DFT results

orthorhombic Al1 Mo1 N2 Ti2 (Imm2), at 12 GPa
functional: PBEsol
lowest ω$_{opt}$(Γ) (< 0 if imaginary): 163.1 cm-1